Simulation summary

At the r2SCAN level, Si substituting for Co at the coincidence interface of Si-terminated CoSi2(111) with Ru(0001) (substituting on the most compressed Co site, one antisite atom per 0.86 nm², matched at 7:13 surface cells, rotated by 5.2°, Ru strained by 2% and 2%) (remark: not checked against measurements; an idealized interface, with no sites tried inside the Ru) shows an E_seg relative to a substitutional site in bulk CoSi2 (negative if bound) of -0.01 eV. At the rev-vdW-DF2 level, splitting of C2H5* into co-products CH3* and CH2* on the (111) face of molybdenum (remark: this method missed its lab check) shows an activation energy (E_a) relative to the adsorbed reactant state of 1.07 eV. At the LDA on rescaled PBEsol geometries level, the (5 4 -1) surface of NiAl in Pm-3m (unreconstructed, vicinal to (110)) (remark: not checked against measurements) shows a surface energy γ of 2.1 J m⁻². According to rev-vdW-DF2//r2SCAN+rVV10, the reaction OH* + Hacac → acac* + H2O (Hacac = acetylacetone (enol)) on OH-terminated wz-CoO(0001), 5.7 bridge-bonded OH per nm², a model for cobalt's native oxide (1.40 nm² cell) (remark: not checked against measurements; this method nearly closes the oxide's gap) has a final-state energy with products adsorbed, relative to reactants at infinite separation of -1.19 eV, an overall reaction energy, separated reactants to separated products of -0.62 eV and a desorption energy of the gaseous by-product of 0.57 eV. According to rev-vdW-DF2, the Sb_Sc defect 2.6 Å beneath the Al/Sc-terminated (111) surface of Al3Sc (Sb relaxes off the site) has a height of Sb relative to the top atomic plane of the clean surface of -1.63 Å, a shift of Sb from its lattice site of 0.96 Å, a d_min(Sb–Al) of 2.88 Å, a Bader charge on Sb of -0.98 e and a maximum host-atom displacement Δr_max of 0.69 Å. At the r2SCAN+rVV10 level, the Ge adatom defect in free-standing monolayer MoS2 (2H phase) (remark: such values missed their lab check) shows a (+2/+1) CTL above the VBM of 0.05 eV, a (+2/+1) CTL below the CBM of 1.72 eV, a CTL (+2/+1) w.r.t. vacuum of -6.11 eV, a (+1/0) CTL above the VBM of 0.89 eV, a (+1/0) CTL below the CBM of 0.88 eV and a CTL (+1/0) w.r.t. vacuum of -5.27 eV. At the rev-vdW-DF2 level, O atom adsorbed on the clean Re(0001) surface (coverage 0.95 per nm²) (remark: the same calculation in r2SCAN+rVV10 missed its lab check) shows an energy of adsorption, negative when adsorption is favorable of -6.86 eV and an E(adsorbate/surface) − E(surface) − ½E(O2) of -3.77 eV. At the HSE06 level, Ge_N in AlN (aluminium nitride) (charge +1, spin 1, about Cs symmetry, nucleus: Al with 3 N at 1.86 to 1.88 Å and 1 Ge at 2.28 Å, 2.28 Å from the atom with the most spin) shows a spin-up minus spin-down electron count in the atom's Voronoi cell of 0.054 electrons, a spin-up minus spin-down p occupation in the atom's PAW sphere of 0.010 electrons and a d-orbital spin population in the atom's PAW sphere of 0.007 electrons.